Computed values

Within PBE+D3(BJ), MgCdZn2O4 (R3m) is found to have a mh* (harmonic average over directions) of 0.599 mₑ.
Within PBEsol+U, EuSiN2 (P3m1) is found to have a magnetic moment of 1.75 μB/atom.